Q: What does HSE06 give for Al$_2$La$_2$Sc (Cmmm, No. 65) (remark: doubtful: it includes the strain energy of another functional's geometry)?
A: The ΔE$_f$ is -0.29 eV/atom.

Task: estimate the HSE06 result for TiRu2RhAl2 (Cmmm) (-1.2% uniaxial strain along [010]).
Answer: mean density of states in a window of roughly ±0.2 eV centred on E$_F$ 0.243 states/eV per atom, strain energy 1.896 meV/atom and longitudinal stress in uniaxial tension (+) or compression (−) -3.722 GPa

Task: estimate the r²SCAN result for ordered In$_{0.2}$Al$_{0.8}$Sb (I$\bar{4}$m2, No. 119) (under biaxial strain of -2.4% in the (001) plane, other dimensions fixed).
Answer: mean NN distance 2.650 Å, minimum first-shell coordination distance d$_{min}$ of Sb 2.631 Å and longest Sb–X distance (X = first-shell neighbor) 2.762 Å

Q: What does r²SCAN+D3(BJ)-ATM+SOC give for Au$_2$CaMgZn (F222, No. 22)?
A: The mean density of states in a window of roughly ±0.4 eV centred on E$_F$ is 0.394 states/eV per atom.

Task: estimate the MS2 result for AlBiCu (P6$_3$mc, No. 186) (remark: doubtful: it includes the strain energy of another functional's geometry).
Answer: ΔE$_f$ 0.15 eV/atom

Task: estimate the HISS+SOC result for CNNaO (R$\bar{3}$, No. 148).
Answer: calculated band-gap energy 6.95 eV

Q: What does PET-OMat-S (machine-learned potential) give for C$_3$NbSiTa (P3m1, No. 156) (remark: without LO-TO splitting)?
A: The highest-frequency Γ mode without LO–TO splitting is 701 cm^-1.

Q: What does PBEsol give for VW$_3$ (Cmcm, No. 63) (in the unit cell of Nb$_3$V)?
A: The electron-phonon mass enhancement parameter λ is 0.198 and the mean free path of electrons at 300 K is 18.52 nm.

Task: estimate the r²SCAN result for Al$_3$As$_4$In$_4$Sb$_3$ (R3m, No. 160) (remark: without LO-TO splitting).
Answer: highest-frequency Γ mode without LO–TO splitting 358 cm^-1

Q: What does HSE06 give for AlCa$_3$ (P$\bar{6}$m2, No. 187)?
A: The mean density of states in a window of roughly ±0.2 eV centred on E$_F$ is 0.890 states/eV per atom, the Fermi velocity averaged over the Fermi surface is 3.202 10⁵ m/s, the Voigt–Reuss–Hill shear modulus is 8.29 GPa, the E$_{VRH}$ is 21.92 GPa, the C$_{11}$ is 28.89 GPa and the C$_{12}$ is 18.51 GPa.

Task: estimate the r²SCAN result for F$_5$Fr$_2$NbO (I4mm, No. 107) (uniaxial strain ε = -3% along [100]) (remark: without LO-TO splitting).
Answer: highest-frequency Γ mode without LO–TO splitting 888 cm^-1

Task: estimate the HSE06 result for I$_2$O$_4$Pb$_3$S (Amm2, No. 38).
Answer: average volume per atom 21.9 A^3/atom

Task: estimate the AM05 result for ScTeSe (P1) (remark: doubtful: it includes the strain energy of another functional's geometry).
Answer: energy relative to the composition-weighted average of ScTe$_2$ and ScSe$_2$ in their Immm forms 24.40 meV/atom

Task: estimate the PET-MAD-S 1.6 (machine-learned potential) result for Pd$_7$Te (Fm$\bar{3}$m, No. 225).
Answer: lowest zone-center optical phonon frequency (negative if imaginary) 35.39 cm^-1

Task: estimate the PBEsol+D3(BJ) result for AlGa$_2$InO$_6$ (R$\bar{3}$, No. 148).
Answer: m$_e$* 0.26 mₑ

Task: estimate the r²SCAN+SOC result for Au$_2$GeSe$_3$ (Imm2, No. 44).
Answer: ΔE$_f$ -0.03 eV/atom